First-principles data

monoclinic Nb3Mo4 (001) [C2/m], 7.1 Å thick film by PBE+rVV10L → workfunction 3.75 eV
tetragonal NbGeSb (100) [P4/nmm], 9.2 Å thick film by PBEsol → workfunction 4.43 eV